DFT results

SrBiSe3 (space group C2/m)
functional: DD-PBE0+SOC
theoretical energy gap: 1.04 eV

TaAu (space group P4/mmm)
functional: r²SCAN
theoretical energy gap: 0.00 eV